Calculated properties

Crystal; Symmetry; Case; Method; Bulk modulus [GPa]; experimental value
ZnSiN2; R-3m, no. 166; ε_[1-100] = -1.5%, uniaxial; PBEsol; 262; -
Mg2ZnO3; I4/mmm, no. 139; +1.5% (001) biaxial strain; PBEsol; 154; -
hcp Sr; P6_3/mmc, no. 194; -; PBEsol; 12; Sr (fcc, Fm-3m): bulk modulus 12 GPa
ScNi; Pm-3m, no. 221; -; PET-OMAD-S (machine-learned potential); 111; -